Simulation summary

The reaction Zr(NH2)3* + F* + NH3(g) → Zr(NH2)4* + HF(g) at the added Zr atom (originally bonded to 6 F) on β-ZrF4(100) with one added ZrF4 unit (1.54 nm² cell) was studied in rev-vdW-DF2//r2SCAN+rVV10 (remark: not checked against measurements; a state may be metastable), where its ligand uptake energy (negative = exothermic) equals 1.00 eV.
Within HSE06-D3(BJ)//r2SCAN+rVV10, the reaction Sn(HCOO)3* + F* + HCOOH(g) → Sn(HCOO)4* + HF(g) at a top Sn atom (originally bonded to 5 O and 1 F) on rutile SnO$_{2}$(110) fluorinated to a coverage of 9.3 F atoms/nm² (surface area of 1.29 nm² per cell) (remark: not checked against measurements; a state may be metastable; sensitive to the slab's thickness) is found to have a ligand uptake energy (negative = exothermic) of 1.36 eV.
The reaction Ga(SCH3)* + F* + CH3SH(g) → Ga(SCH3)2* + HF(g) at a top Ga atom (originally bonded to 5 F) on GaF3(01-12) at its fivefold site (2.01 nm² cell) was studied in ωB97M-V//r2SCAN+rVV10 (remark: not checked against measurements; a state may be metastable), where its ligand uptake energy (negative = exothermic) equals -0.04 eV.
The reaction Ti(CF3COO)* + CF3COOH(g) → Ti(CF3COO)2* + H* (on O) at a top Ti atom (originally bonded to 5 O) on bare anatase TiO$_{2}$(101) (surface area of 1.55 nm² per cell) was studied in rev-vdW-DF2//r2SCAN+rVV10 (remark: not checked against measurements; a state may be metastable), where its ligand uptake energy (negative = exothermic) equals -0.67 eV.
Within HSE06-D3(BJ)//r2SCAN+rVV10, the reaction Hf* + F* + CH3SH(g) → Hf(SCH3)* + HF(g) at a top Hf atom (originally bonded to 6 F; already out on the surface, 6.3 Å from its lattice site) on fluorinated (-111) surface of monoclinic HfO$_{2}$ with 18.3 F atoms per nm² (reconstructed surface, 1.31 nm² cell) (remark: not checked against measurements; the surface has many rebuilt forms, and lower ones may exist; the surface is metastable, as it has a lower form) is found to have a ligand uptake energy (negative = exothermic) of 0.74 eV.